First-principles data

scalar-relativistic r²SCAN run on isolated neutral He–Co atom pair, lowest electronic state found finished: E(next) − E(lowest) for the electron configurations found at R = 0.1 Å = 0.69 eV, E(next) − E(lowest) for the electron configurations found at R = 0.125 Å = 0.20 eV, E(next) − E(lowest) for the electron configurations found at R = 0.15 Å = 0.20 eV, E(next) − E(lowest) for the electron configurations found at R = 0.2 Å = 0.70 eV, E(next) − E(lowest) for the electron configurations found at R = 0.25 Å = 1 eV, E(next) − E(lowest) for the electron configurations found at R = 1.1 Å = 0.77 eV
scalar-relativistic r²SCAN run on isolated neutral Sb–I atom pair, lowest electronic state found finished: E(next) − E(lowest) for the electron configurations found at R = 0.9 Å = 0.30 eV, E(next) − E(lowest) for the electron configurations found at R = 1 Å = 0.95 eV, E(next) − E(lowest) for the electron configurations found at R = 1.1 Å = 0.98 eV
scalar-relativistic r²SCAN run on isolated neutral Y–Re atom pair, lowest electronic state found finished: E(next) − E(lowest) for the electron configurations found at R = 2.2 Å = 0.47 eV
scalar-relativistic r²SCAN run on isolated neutral H–Fe atom pair, lowest electronic state found finished: E(next) − E(lowest) for the electron configurations found at R = 0.6 Å = 0.23 eV, E(next) − E(lowest) for the electron configurations found at R = 0.7 Å = 0.28 eV, E(next) − E(lowest) for the electron configurations found at R = 0.8 Å = 0.28 eV, E(next) − E(lowest) for the electron configurations found at R = 0.9 Å = 0.27 eV, E(next) − E(lowest) for the electron configurations found at R = 1 Å = 0.21 eV, E(next) − E(lowest) for the electron configurations found at R = 1.1 Å = 0.10 eV
scalar-relativistic r²SCAN run on isolated neutral C–F atom pair, lowest electronic state found finished: E(next) − E(lowest) for the electron configurations found at R = 0.05 Å = 0.13 eV, E(next) − E(lowest) for the electron configurations found at R = 0.1 Å = 0.64 eV, E(next) − E(lowest) for the electron configurations found at R = 0.125 Å = 0.11 eV, E(next) − E(lowest) for the electron configurations found at R = 0.15 Å = 0.27 eV, E(next) − E(lowest) for the electron configurations found at R = 0.2 Å = 0.73 eV, E(next) − E(lowest) for the electron configurations found at R = 0.25 Å = 0.95 eV
scalar-relativistic r²SCAN run on an isolated pair of neutral Al and V atoms, lowest electronic state found finished: E(next) − E(lowest) for the electron configurations found at R = 1.1 Å = 0.34 eV, E(next) − E(lowest) for the electron configurations found at R = 1.2 Å = 0.03 eV, E(next) − E(lowest) for the electron configurations found at R = 1.3 Å = 0.28 eV, E(next) − E(lowest) for the electron configurations found at R = 1.4 Å = 0.47 eV, E(next) − E(lowest) for the electron configurations found at R = 1.5 Å = 0.36 eV, E(next) − E(lowest) for the electron configurations found at R = 1.6 Å = 0.13 eV
scalar-relativistic r²SCAN run on isolated neutral B–Ag atom pair, lowest electronic state found finished: E(next) − E(lowest) for the electron configurations found at R = 0.25 Å = 0.41 eV, E(next) − E(lowest) for the electron configurations found at R = 0.3 Å = 0.86 eV, E(next) − E(lowest) for the electron configurations found at R = 0.6 Å = 0.27 eV, E(next) − E(lowest) for the electron configurations found at R = 0.7 Å = 0.53 eV, E(next) − E(lowest) for the electron configurations found at R = 0.8 Å = 0.49 eV, E(next) − E(lowest) for the electron configurations found at R = 0.9 Å = 0.43 eV
scalar-relativistic r²SCAN run on isolated neutral Sc–Rb atom pair, lowest electronic state found finished: E(next) − E(lowest) for the electron configurations found at R = 2.8 Å = 0.32 eV, E(next) − E(lowest) for the electron configurations found at R = 3 Å = 0.24 eV
scalar-relativistic r²SCAN run on isolated neutral Tc–Hg atom pair, lowest electronic state found finished: E(next) − E(lowest) for the electron configurations found at R = 1.5 Å = 0.07 eV, E(next) − E(lowest) for the electron configurations found at R = 1.6 Å = 0.02 eV, E(next) − E(lowest) for the electron configurations found at R = 1.8 Å = 0.27 eV, E(next) − E(lowest) for the electron configurations found at R = 2 Å = 0.06 eV, E(next) − E(lowest) for the electron configurations found at R = 2.2 Å = 0.33 eV, E(next) − E(lowest) for the electron configurations found at R = 2.4 Å = 0.25 eV
scalar-relativistic r²SCAN run on isolated neutral Ru–I atom pair, lowest electronic state found finished: E(next) − E(lowest) for the electron configurations found at R = 1.8 Å = 0.60 eV, E(next) − E(lowest) for the electron configurations found at R = 2 Å = 0.50 eV, E(next) − E(lowest) for the electron configurations found at R = 2.2 Å = 0.24 eV, E(next) − E(lowest) for the electron configurations found at R = 2.4 Å = 0.08 eV
scalar-relativistic r²SCAN run on isolated neutral Li–Cr atom pair, lowest electronic state found finished: E(next) − E(lowest) for the electron configurations found at R = 1 Å = 0.33 eV, E(next) − E(lowest) for the electron configurations found at R = 1.1 Å = 0.02 eV, E(next) − E(lowest) for the electron configurations found at R = 1.2 Å = 0.27 eV, E(next) − E(lowest) for the electron configurations found at R = 1.3 Å = 0.59 eV, E(next) − E(lowest) for the electron configurations found at R = 1.4 Å = 0.76 eV, E(next) − E(lowest) for the electron configurations found at R = 1.5 Å = 0.90 eV
scalar-relativistic r²SCAN run on isolated neutral Al–Fe atom pair, lowest electronic state found finished: E(next) − E(lowest) for the electron configurations found at R = 2.2 Å = 0.37 eV
scalar-relativistic r²SCAN run on isolated neutral Cl–Kr atom pair, lowest electronic state found finished: E(next) − E(lowest) for the electron configurations found at R = 0.2 Å = 0.98 eV, E(next) − E(lowest) for the electron configurations found at R = 0.25 Å = 0.37 eV, E(next) − E(lowest) for the electron configurations found at R = 0.35 Å = 0.58 eV, E(next) − E(lowest) for the electron configurations found at R = 0.4 Å = 0.51 eV, E(next) − E(lowest) for the electron configurations found at R = 0.45 Å = 0.56 eV, E(next) − E(lowest) for the electron configurations found at R = 0.5 Å = 0.69 eV
scalar-relativistic r²SCAN run on an isolated pair of neutral Sr and I atoms, lowest electronic state found finished: E(next) − E(lowest) for the electron configurations found at R = 0.35 Å = 0.80 eV, E(next) − E(lowest) for the electron configurations found at R = 0.4 Å = 0.87 eV, E(next) − E(lowest) for the electron configurations found at R = 0.45 Å = 0.84 eV, E(next) − E(lowest) for the electron configurations found at R = 0.5 Å = 0.51 eV, E(next) − E(lowest) for the electron configurations found at R = 0.6 Å = 0.52 eV, E(next) − E(lowest) for the electron configurations found at R = 1 Å = 0.72 eV
scalar-relativistic r²SCAN run on isolated neutral Ni–Se atom pair, lowest electronic state found finished: E(next) − E(lowest) for the electron configurations found at R = 0.35 Å = 0.42 eV, E(next) − E(lowest) for the electron configurations found at R = 0.4 Å = 0.67 eV, E(next) − E(lowest) for the electron configurations found at R = 0.45 Å = 0.05 eV, E(next) − E(lowest) for the electron configurations found at R = 1 Å = 0.03 eV, E(next) − E(lowest) for the electron configurations found at R = 1.1 Å = 0.01 eV, E(next) − E(lowest) for the electron configurations found at R = 1.2 Å = 0.70 eV
scalar-relativistic r²SCAN run on an isolated pair of neutral B and Ga atoms, lowest electronic state found finished: E(next) − E(lowest) for the electron configurations found at R = 0.5 Å = 0.28 eV, E(next) − E(lowest) for the electron configurations found at R = 0.6 Å = 0.49 eV, E(next) − E(lowest) for the electron configurations found at R = 0.7 Å = 0.55 eV, E(next) − E(lowest) for the electron configurations found at R = 0.8 Å = 0.66 eV, E(next) − E(lowest) for the electron configurations found at R = 0.9 Å = 0.64 eV, E(next) − E(lowest) for the electron configurations found at R = 1 Å = 0.45 eV